Simulation summary

Crystal	Space group	Case	Theory	Remark	Result	measured
RhAuIn4	-	slab model of the (101) surface, t_film ≈ 7 Å, surface ∥ parent {111}_cubic, outermost In → Al	HISS+SOC	-	work function 4.1 eV	-
wurtzstannite Cu2ZnSiSe4	-	As replacing Zn, sublattice concentration 1/4	DFT-r2SCAN	-	calculated widest gap near the Fermi level 0.538 eV; calculated gap between filled and empty levels 0.538 eV	undoped Cu2ZnSiSe4 (orthorhombic, wurtzite-derived, Pmn21): band gap = 2.2 eV
Pt7Ag5	C2/m, No. 12	(001) face, film 6.9 angstroms in thickness	DFT-r2SCAN	-	work function 5.4 eV	-
Ca2MgO3	P-3m1, No. 164	(11-20) face, film 6.5 angstroms in thickness	r2SCAN+D3(BJ)	-	ionization energy 4.1 eV	-
Sr4IrPd	C2/c, No. 15	(001) face, film 6.4 angstroms in thickness	MS-B86bl	-	calculated band gap 0.0 eV	-
Cd5Se4Te	I-4, No. 82	(100) face, film 9.7 angstroms in thickness	DFT-HSE06	-	ionization energy 6.0 eV	-
Au3Ag2In3	C2/m, No. 12	neutral Au antisite on the In site (next to 3 Ag, 5 Au and 2 In), 24-atom simulation cell	OFR2	-	density of states within about 0.4 eV of the Fermi level 0.320 states/eV per atom	-
CaGa3Al	I4mm, No. 107	neutral vacancy on the Al sublattice, 25-atom simulation cell	DFT-HSE06	-	density of states within about 0.4 eV of the Fermi level 0.280 states/eV per atom	-
Gd2S3	Pnma	Se substituting for S (site 3 of 3), 1 in 24	DFT-PBEsol	-	lattice constant a 7.261 Å; lattice constant b 3.906 Å; lattice constant c 15.08 Å; mean distance from the doped site to its 6 nearest neighbours 2.896 Å; change in volume per atom 0.621 %	-
In2Te5(II)	-	two-dimensional structure, 3-layer	r2SCAN+D3(BJ)	-	ionization energy 5.1 eV	-
In2Ga2S3Te	Pm	Mg substituting for In (6-fold site), 1 in 8	PBEsol+D3(BJ)	-	calculated widest gap near the Fermi level 0.784 eV; calculated gap between filled and empty levels 0.000 eV	-
L12 Au3Cu	-	Rh replacing Cu, sublattice concentration 1/8	DFT-HSE06	-	density of states within about 0.4 eV of the Fermi level 0.270 states/eV per atom	-
Sn3Ge6Si	Cm	Pb substituting for Sn (site 1 of 3), 1 in 9	SOGGA	-	density of states within about 0.4 eV of the Fermi level 0.072 states/eV per atom	-
Zn5SSe2Te2	I-4m2	-	DFT-r2SCAN	-	lattice constant a 4.111 Å; lattice constant c 28.71 Å	-
HfS2	R-3m, No. 166	two-dimensional structure, 1L	r2SCAN+rVV10	-	electron affinity 5.1 eV	-
ZrTiSeTe3	Pm	In substituting for Ti, 1 in 4	HSEsol	doubtful: the average over energy may be far from the value at the Fermi level itself, and can even change the other way	density of states within about 0.4 eV of the Fermi level 0.193 states/eV per atom	-
L12 PtCu3	-	(111) face, film 10.6 angstroms in thickness	DFT-r2SCAN	-	mean distance to the nearest neighbour 2.583 Å; distance between the film's outermost nuclei 8.481 Å; shortest distance between two atoms 2.562 Å	-
Ta2WMoS8	P3m1	V substituting for Ta (site 1 of 2), 1 in 6	v2-sregTM	-	largest spin moment on one atom 1.202 μB	-
CrAs2	C2/m, No. 12	-	DFT-r2SCAN	-	density of states within about 0.2 eV of the Fermi level 0.379 states/eV per atom	-
CoGe	Pnma, No. 62	-	optB86b-vdW	doubtful: it includes the strain energy of another functional's geometry	formation energy -0.2 eV/atom	-
Ti2Pd2GaSb	I-42d, No. 122	-	SevenNet-0 (machine-learned potential)	-	elastic constant C44 15.62 GPa; Poisson's ratio (Hill average) 0.436; longitudinal speed of sound in a polycrystal 4.286 km/s; transverse speed of sound in a polycrystal 1.444 km/s; elastic Debye temperature 183.5 K	-
Sr3FeN3	P63/m, No. 176	neutral vacancy on the N sublattice, 28-atom host supercell, chemical potentials taken from the elemental phases	DFT-PBEsol	-	formation energy 2.5 eV	-
GdNiO3	R-3c, No. 167	Sr replacing Gd, sublattice concentration 1/8	DFT-HSE06	doubtful	density of states within about 0.4 eV of the Fermi level 0.071 states/eV per atom; spin polarisation near the Fermi level 100 %; net spin moment of the cell 56 μB	-
TiTaO4	Cmm2, No. 35	Sn replacing Ti (site 2 of 3), sublattice concentration 1/6	DFT-r2SCAN	-	density of states within about 0.4 eV of the Fermi level 0.283 states/eV per atom; spin polarisation near the Fermi level 62.15 %; net spin moment of the cell 4.007 μB; largest spin moment on one atom 0.751 μB	-
Ra2PdO3	Immm, No. 71	(001) face, film 13.5 angstroms in thickness	r2SCAN+D3(BJ)-ATM	-	surface energy 0.5 J/m2	-
Mo4As5P	Cm, No. 8	-	DFT-r2SCAN	-	density 7.705 g/cm³; mean distance to the nearest neighbour 2.485 Å; lattice constant a 13.33 Å; lattice constant b 3.229 Å; lattice constant c 9.615 Å; β of the conventional cell 124.7 °	-
RuGeSi	P4/nmm, No. 129	(001) face, film 16.1 angstroms in thickness	mBEEF	doubtful: it includes the strain energy of another functional's geometry	surface energy 1.2 J/m2	-
W7Mo5	Cmmm	V substituting for W (site 2 of 3), 1 in 14	DFT-r2SCAN	-	density of states within about 0.4 eV of the Fermi level 0.498 states/eV per atom	-
BeZn4S5	R3m, No. 160	(11-20) face, film 7.4 angstroms in thickness	PET-MAD-S 1.6 (machine-learned potential)	-	surface energy 0.5 J/m2	-
Ba2Ca2As2O	I4/mmm, No. 139	neutral Ca antisite on the Ba site, 35-atom host supercell, chemical potentials taken from the elemental phases	optB86b-vdW	doubtful: it includes the strain energy of another functional's geometry	formation energy 0.2 eV	-
MgAgSn	F-43m, No. 216	-	DFT-r2SCAN	-	lattice constant a 6.480 Å; density 6.125 g/cm³; mean distance to the nearest neighbour 2.806 Å; shortest distance between two atoms 2.806 Å	-
Heusler TiCu2Al	-	-	DFT-PBEsol	-	density of states within about 0.4 eV of the Fermi level 0.471 states/eV per atom	-